Task: estimate the r2SCAN+U result for LiNiRhF<sub>6</sub> (space group P4<sub>2</sub>nm, no. 102).
Answer: shear modulus 33 GPa and Young's modulus 88 GPa

Q: What does r2SCAN+U, with HSE06's ε∞ give for pyroxene CaCoGe<sub>2</sub>O<sub>6</sub>?
A: The highest vibration at Γ, with the longitudinal shift is 872 cm⁻¹ and the static birefringence is 0.192.